Calculated properties

At the PET-MAD-S 1.6 (machine-learned potential) level, orthorhombic ZrTi₂HfO₈ [Amm2] (remark: doubtful: the cell and its end members may not have kept one structure) shows an energy relative to the composition-weighted average of Hf₃ZrO₈ and Ti₃ZrO₈ in their Amm2 forms of 49.84 meV per atom.